compound, space group, case, method, remark, result
Cd3HgZn2Te6, Pm, "Sb_Te defect (next to 1 Cd and 3 Zn), 1 in 12", DFT (PBEsol), -, ΔE_sub 1.4 eV
Y3Ir2Pd, C2/m, "Pt_Pd defect, 1 in 4", r2SCAN meta-GGA, -, density of states N(E) averaged over approximately EF ± 0.4 eV 0.415 states/eV per atom
MgCd2HgTe4, R3m, "(11-20) surface, 9.2 Å film", HISS, -, computed smallest direct gap 2.343 eV
Ti4CrGa3, I4/mmm, "Ta_Ti defect, 1 in 16", HSE06 hybrid DFT, -, density of states N(E) averaged over approximately EF ± 0.4 eV 0.484 states/eV per atom
ZnSiO3, Ibam, "Mn_Si defect, 1 in 8", HSE06 hybrid DFT, doubtful: it includes the strain energy of another functional's geometry, ΔE_sub 5.3 eV
CsCl-type PdCu, -, "Bi_Pd defect, 1 in 16", r²SCAN+SOC, doubtful, density of states N(E) averaged over approximately EF ± 0.4 eV 0.491 states/eV per atom
Ru2Si, Pnma, "Mn_Si defect, 1 in 8", MACE-MPA-0 (machine-learned potential), -, ΔE_sub 1.3 eV
V4AuAsN2, P-6m2, "(11-20) face, 4.5 Å film", DFT (PBEsol), -, surface energy γ 2.0 J m⁻²
Mg2AuGaSe4, I-42m, "(100) face, 5.9 Å film", HSE06 hybrid DFT, -, computed E_gap 2.5 eV
CsLiCd3O4, Cm, "(010) surface, 7.5 Å film", TM, -, CBM depth below vacuum 3.4 eV
Pt4Ni, I4/m, "(110) surface, 8.6 Å film", DFT-LDA, doubtful: it includes the strain energy of another functional's geometry, surface energy γ 2.9 J m⁻²
Cs2LiFeCl6, Fm-3m, "(110) face, 10.6 Å film", HSE06 hybrid DFT, not the ground state, average nearest-neighbor distance 2.621 Å; slab thickness between the outermost nuclei 10.51 Å; shortest interatomic distance 2.262 Å